Computed values

## Ga4InAs4Sb [Imm2], (100) slab, d_slab = 8.3 Å
r²SCAN results
specific surface energy: 0.6 J/m²

## IrY2Si2 [P4/mbm], (100) slab, d_slab = 6.4 Å
optB88-vdW results
remark: doubtful: it includes the strain energy of another functional's geometry
specific surface energy: 1.7 J/m²

## MnAl [Pm-3m], (110) surface, 14.4 Å film
r2SCAN+rVV10 results
specific surface energy: 1.7 J/m²

## Sn6Au3Pd [P3m1], (11-20) slab, d_slab = 9.0 Å
GGA-PBEsol results
specific surface energy: 0.7 J/m²

## ScInGa2N4 [C2/m], (010) surface, 6.3 Å film
r²SCAN results
specific surface energy: 1.8 J/m²

## Cu2PtCo [P4mm], (110) slab, d_slab = 3.8 Å
EAM (force field) results
specific surface energy: 2.2 J/m²

## Ta8Sn [I4/mmm], (110) surface, 20.8 Å film
MACE-MPA-0 (machine-learned potential) results
specific surface energy: 2.7 J/m²

## Ni3Mo [P6_3/mmc], (10-10) slab, d_slab = 4.3 Å
SevenNet-l3i5 (machine-learned potential) results
specific surface energy: 2.0 J/m²

## Ti8C3N2 [C2/m], (110) slab, d_slab = 5.1 Å
PET-MAD-S 1.6 (machine-learned potential) results
specific surface energy: 2.6 J/m²

## MoSc2O6 [P4_2/mnm], (001) slab, d_slab = 4.6 Å
SCAN+rVV10 results
remark: doubtful: it includes the strain energy of another functional's geometry
specific surface energy: 1.9 J/m²

## InPt2Ti2 [P4/mbm], (100) slab, d_slab = 3.7 Å
GGA-PBEsol results
specific surface energy: 1.9 J/m²

## LaPbO2Cl [P21/m], (001) surface, 15.8 Å film
HSE results
specific surface energy: 0.3 J/m²

## CsClF [I4/mmm], (110) slab, d_slab = 6.0 Å
r2SCAN+SOC results
remark: doubtful: it includes the strain energy of another functional's geometry
specific surface energy: 0.1 J/m²

## BiCdBaF [P4/nmm], (100) slab, d_slab = 6.9 Å
SevenNet-l3i5+D3(BJ) (machine-learned potential) results
specific surface energy: 0.5 J/m²

## GdKS2 [R-3m], (11-20) slab, d_slab = 4.0 Å
SevenNet-0 (machine-learned potential) results
specific surface energy: 0.5 J/m²

## AuNaSe2 [P2_1/c], (010) slab, d_slab = 12.5 Å
r²SCAN results
specific surface energy: 0.7 J/m²

## Mn3Ta2Si [P6_3/mmc], (10-10) slab, d_slab = 12.5 Å
HSE results
remark: doubtful: it includes the strain energy of another functional's geometry
specific surface energy: 2.6 J/m²

## AgAuZrHf [P4mm], (110) slab, d_slab = 9.8 Å
PET-OMAD-S (machine-learned potential) results
specific surface energy: 1.6 J/m²

## Ga3Co2La3 [C2/m], (010) slab, d_slab = 6.5 Å
HSE results
remark: doubtful: it includes the strain energy of another functional's geometry
specific surface energy: 1.3 J/m²

## Co8Au [I4/mmm], (001) surface, 7.1 Å film
r²SCAN results
specific surface energy: 2.2 J/m²

## Pt2CuZn [R-3m], (11-20) surface, 8.3 Å film
GGA-PBEsol results
specific surface energy: 2.0 J/m²

## VCu2 [P6/mmm], (10-10) surface, 10.7 Å film
r²SCAN results
specific surface energy: 2.6 J/m²

## CoPTe [Pmn2_1], (100) slab, d_slab = 9.0 Å
LDA results
remark: doubtful: it includes the strain energy of another functional's geometry
specific surface energy: 1.2 J/m²

## rhenium ditelluride [Pa-3], (001) slab, d_slab = 9.8 Å
PET-OMat-S (machine-learned potential) results
specific surface energy: 0.4 J/m²